Simulation summary

Crystal & Functional & Result \\
\hline
H|Si3|Cl at −2.5% strain with 13×10¹² electrons per cm² & r²SCAN & Stark contribution to the band-gap shift -47 meV; applied gate voltage 2.14 V; capacitance-equivalent SiO₂ thickness 1.70 nm \\
H|Si4|H at −1% strain with 15×10¹² electrons per cm² & Quantum ESPRESSO (PBE, charged gate) & Stark contribution to the band-gap shift -28 meV; applied gate voltage 2.04 V; capacitance-equivalent SiO₂ thickness 1.70 nm \\
CCH|Si3|H with 12.5×10¹² electrons per cm² & VASP (PBE, rigid bands) & Stark contribution to the band-gap shift 10 meV; capacitance-equivalent SiO₂ thickness 2.00 nm \\
CN|Si1Ge1|Br at −1.5% strain with 20×10¹² electrons per cm² & our DFT code (LDA, charged gate) & Stark contribution to the band-gap shift -68 meV; capacitance-equivalent SiO₂ thickness 1.67 nm \\